ordered PtS0.75Se1.25 (space group P3m1) ((0001) in-plane biaxial strain of +2%) was studied in rev-vdW-DF2, where its density of states within about 0.4 eV of the Fermi level equals 0.259 states/eV per atom.

Within WC, Mo5 Ta1 (space group P2/m) is found to have a density of states within about 0.2 eV of the Fermi level of 0.503 states/eV per atom.

Ta4Cr3RuN4 (space group I4mm) was studied in PET-OMat-S (machine-learned potential), where its bulk modulus equals 292 GPa.

Cd2 Te3 Zn1 (space group P3m1) was studied in DFT-r2SCAN (remark: without LO-TO splitting), where its highest zone-center phonon equals 178 cm⁻¹.

Within DFT-PBEsol, As1 Ga4 N1 P2 (space group P-4m2) is found to have a calculated band gap of 0.23 eV.

Within PET-OMAD-S (machine-learned potential), Al5 As3 Bi3 In1 (space group P3m1) is found to have a volume of 28.1 Å³ per atom.

Within BEEF-vdW, FeB-type TiSi (space group Pnma) ((001) in-plane biaxial strain of +1%) is found to have a volume of 15.0 Å³ per atom.

Within DFT-PBEsol, Ba3 Y1 (space group P-6m2) is found to have a density of 4.447 g/cm³, a mean distance to the nearest neighbour of 3.868 Å, a lattice constant a of 4.044 Å, a lattice constant c of 13.21 Å and a mean distance from the Y site to its 12 nearest neighbours of 3.927 Å.